{"formula": "the gas-phase reaction [ZnH(NEt2)]2 → 2 ZnH(NEt2)", "xc": "ωB97M(2)//PBE0-D3(BJ)", "remark": "not checked against measurements", "dissociation enthalpy at 298 K [kJ/mol]": 132.4}
{"formula": "gas-phase reaction Nb2(CH3O)10 → 2 Nb(CH3O)5", "xc": "r²SCAN+rVV10//PBE0-D3(BJ)", "remark": "not checked against measurements", "dissociation enthalpy at 298 K [kJ/mol]": 145.4}
{"formula": "the gas-phase reaction [Ga(OSiMe3)3]2 → 2 Ga(OSiMe3)3", "xc": "r²SCAN-D4//PBE0-D3(BJ)", "remark": "not checked against measurements", "dissociation enthalpy at 298 K [kJ/mol]": 238.5}
{"formula": "the gas-phase reaction [LuEt3]2 → 2 LuEt3", "xc": "ωB97M-V//PBE0-D3(BJ)", "remark": "not checked against measurements", "dissociation enthalpy at 298 K [kJ/mol]": 225.5, "Gibbs energy of reaction at 298 K and 1 bar [kJ/mol]": 170, "Gibbs energy of reaction at 500 K and 1 bar [kJ/mol]": 130, "Gibbs energy of reaction at 700 K and 1 bar [kJ/mol]": 90}
{"formula": "gas-phase reaction W2O2F8 → 2 WOF4", "xc": "PBE0-D3(BJ)", "remark": "not checked against measurements", "dissociation enthalpy at 298 K [kJ/mol]": 44.9, "reaction entropy at 298 K and 1 bar [J/(mol K)]": 172}
{"formula": "gas-phase reaction [VPh4]2 → 2 VPh4", "xc": "r²SCAN-D4//PBE0-D3(BJ)", "remark": "not checked against measurements; a ground state's spin is unsure; the dimer is a loose pair", "dissociation enthalpy at 298 K [kJ/mol]": 58.1}
{"formula": "the gas-phase reaction [AlCl2Br]2 → 2 AlCl2Br", "xc": "PBE0-D3(BJ)", "dissociation enthalpy at 298 K [kJ/mol]": 132.0, "reaction entropy at 298 K and 1 bar [J/(mol K)]": 185}
{"formula": "gas-phase reaction [InHCl2]2 → 2 InHCl2", "xc": "CCSD(T)//PBE0-D3(BJ)", "remark": "not checked against measurements", "dissociation enthalpy at 298 K [kJ/mol]": 127.9}
{"formula": "gas-phase reaction [Be(NH2)2]2 → 2 Be(NH2)2", "xc": "r²SCAN-D4//PBE0-D3(BJ)", "remark": "not checked against measurements", "dissociation enthalpy at 298 K [kJ/mol]": 206.8}
{"formula": "gas-phase reaction [LuH3]2 → 2 LuH3", "xc": "ωB97M(2)//PBE0-D3(BJ)", "remark": "not checked against measurements", "dissociation enthalpy at 298 K [kJ/mol]": 264.5}
{"formula": "the gas-phase reaction [Cu(triaz)]2 → 2 Cu(triaz)", "case": "triaz: 1,3-diisopropyltriazenido", "xc": "PBE0-D3(BJ)", "remark": "not checked against measurements; the functionals disagree widely", "dissociation enthalpy at 298 K [kJ/mol]": 417.2, "reaction entropy at 298 K and 1 bar [J/(mol K)]": 232}
{"formula": "gas-phase reaction [Y(iBu)3]2 → 2 Y(iBu)3", "xc": "r²SCAN-D4//PBE0-D3(BJ)", "remark": "not checked against measurements", "dissociation enthalpy at 298 K [kJ/mol]": 189.5}
{"formula": "gas-phase reaction [MoCp(CO)3]2 → 2 MoCp(CO)3", "xc": "ωB97M-V//PBE0-D3(BJ)", "remark": "not checked against measurements", "dissociation enthalpy at 298 K [kJ/mol]": 155.9, "Gibbs energy of reaction at 298 K and 1 bar [kJ/mol]": 84, "Gibbs energy of reaction at 500 K and 1 bar [kJ/mol]": 34, "Gibbs energy of reaction at 700 K and 1 bar [kJ/mol]": -14}
{"formula": "the gas-phase reaction [Al(NHMe)3]2 → 2 Al(NHMe)3", "xc": "r²SCAN-D4//PBE0-D3(BJ)", "remark": "not checked against measurements", "dissociation enthalpy at 298 K [kJ/mol]": 224.6}
{"formula": "gas-phase reaction [IrCl(CO)2]2 → 2 IrCl(CO)2", "xc": "ωB97M(2)//PBE0-D3(BJ)", "remark": "not checked against measurements", "dissociation enthalpy at 298 K [kJ/mol]": 247.2}
{"formula": "gas-phase reaction [BCl2(NH2)]2 → 2 BCl2(NH2)", "xc": "r²SCAN-D4//PBE0-D3(BJ)", "remark": "not checked against measurements", "dissociation enthalpy at 298 K [kJ/mol]": 59.0}
{"formula": "gas-phase reaction [BiI3]2 → 2 BiI3", "xc": "CCSD(T)//PBE0-D3(BJ)", "remark": "not checked against measurements", "dissociation enthalpy at 298 K [kJ/mol]": 48.8}
{"formula": "gas-phase reaction [Zr(SiH3)4]2 → 2 Zr(SiH3)4", "xc": "ωB97M(2)//PBE0-D3(BJ)", "remark": "not checked against measurements; a species has a lower, rearranged form", "dissociation enthalpy at 298 K [kJ/mol]": 483.9}
{"formula": "gas-phase reaction [AlH2(OMe)]2 → 2 AlH2(OMe)", "xc": "ωB97M-V//PBE0-D3(BJ)", "remark": "not checked against measurements", "dissociation enthalpy at 298 K [kJ/mol]": 243.3, "Gibbs energy of reaction at 298 K and 1 bar [kJ/mol]": 186, "Gibbs energy of reaction at 500 K and 1 bar [kJ/mol]": 145, "Gibbs energy of reaction at 700 K and 1 bar [kJ/mol]": 106}
{"formula": "gas-phase reaction [ZnMe(OMe)]2 → 2 ZnMe(OMe)", "xc": "ωB97M(2)//PBE0-D3(BJ)", "remark": "not checked against measurements", "dissociation enthalpy at 298 K [kJ/mol]": 156.8}
{"formula": "gas-phase reaction [MoI4]2 → 2 MoI4", "xc": "ωB97M(2)//PBE0-D3(BJ)", "remark": "not checked against measurements; a ground state's spin is unsure", "dissociation enthalpy at 298 K [kJ/mol]": 62.6}
{"formula": "gas-phase reaction Mo2O4Br4 → 2 MoO2Br2", "xc": "RPBE//PBE0-D3(BJ)", "remark": "not checked against measurements", "dissociation enthalpy at 298 K [kJ/mol]": -19.2}
{"formula": "the gas-phase reaction Mo2O4Cl4 → 2 MoO2Cl2", "xc": "CCSD(T)//PBE0-D3(BJ)", "remark": "not checked against measurements", "dissociation enthalpy at 298 K [kJ/mol]": 27.0}
{"formula": "the gas-phase reaction [ZnCl(SMe)]2 → 2 ZnCl(SMe)", "xc": "r²SCAN-D4//PBE0-D3(BJ)", "remark": "not checked against measurements", "dissociation enthalpy at 298 K [kJ/mol]": 134.7}
{"formula": "gas-phase reaction [WBr5]2 → 2 WBr5", "xc": "ωB97M(2)//PBE0-D3(BJ)", "remark": "not checked against measurements; a ground state's spin is unsure; spin-orbit coupling is treated only roughly", "dissociation enthalpy at 298 K [kJ/mol]": 77.8}
{"formula": "gas-phase reaction Ru3(CO)12 → 3 Ru(CO)4", "xc": "optB88-vdW//PBE0-D3(BJ)", "remark": "not checked against measurements", "dissociation enthalpy at 298 K [kJ/mol]": 342.8}
{"formula": "gas-phase reaction Mo2I8 → 2 MoI4", "xc": "rev-vdW-DF2//PBE0-D3(BJ)", "remark": "not checked against measurements; a ground state's spin is unsure", "dissociation enthalpy at 298 K [kJ/mol]": 34.5}
{"formula": "the gas-phase reaction [InCl2(OAc)]2 → 2 InCl2(OAc)", "xc": "PBE0-D3(BJ)", "remark": "not checked against measurements", "dissociation enthalpy at 298 K [kJ/mol]": 98.7, "reaction entropy at 298 K and 1 bar [J/(mol K)]": 188}
{"formula": "gas-phase reaction [CdF2]2 → 2 CdF2", "xc": "ωB97M(2)//PBE0-D3(BJ)", "remark": "not checked against measurements", "dissociation enthalpy at 298 K [kJ/mol]": 138.1}
{"formula": "gas-phase reaction [V(OMe)4]2 → 2 V(OMe)4", "xc": "PBE0-D3(BJ)", "remark": "not checked against measurements; a ground state's spin is unsure", "dissociation enthalpy at 298 K [kJ/mol]": 96.6, "reaction entropy at 298 K and 1 bar [J/(mol K)]": 245}
{"formula": "gas-phase reaction [MgBr2]2 → 2 MgBr2", "xc": "ωB97M-V//PBE0-D3(BJ)", "remark": "not checked against measurements", "dissociation enthalpy at 298 K [kJ/mol]": 155.4, "Gibbs energy of reaction at 298 K and 1 bar [kJ/mol]": 113, "Gibbs energy of reaction at 500 K and 1 bar [kJ/mol]": 83, "Gibbs energy of reaction at 700 K and 1 bar [kJ/mol]": 52}
{"formula": "gas-phase reaction [In(NEtMe)]2 → 2 In(NEtMe)", "xc": "ωB97M-V//PBE0-D3(BJ) in PySCF", "remark": "not checked against measurements", "dissociation enthalpy at 298 K [kJ/mol]": 117.7}